First-principles data

Compound; Symmetry; System; Functional; Remark; E_surf [J/m^2]
Pb2SnSeTe2; P-3m1, #164; (10-10) face, 11.8 Å film; PET-OMat-S (machine-learned potential); -; 0.31
Pt2GeSi; Pmn21, #31; (1 0 0) face, 3.6 Å film; RPBE; doubtful: it includes the strain energy of another functional's geometry; 0.65
anatase HfO2; I41/amd; (110) surface, 4.2 Å film; BLYP; doubtful: it includes the strain energy of another functional's geometry; 1.81
IrO2; Pa-3; (001) surface, 7.3 Å film; PBEsol; -; 2.05
osmium diselenide; Pa-3, #205; (0 0 1) face, 5.9 Å film; PET-OMat-S (machine-learned potential); -; 1.04
MgCdS2; P3m1, #156; (11-20) face, 6.1 Å film; PBEsol; -; 0.52
PtCoO2; R-3m, #166; (11-20) face, 5.7 Å film; PET-MAD-S 1.6 (machine-learned potential); -; 2.15
Ga3P2Sb; Imm2, #44; (0 1 0) face, 18.2 Å film; PBEsol; doubtful: it includes the strain energy of another functional's geometry; 0.85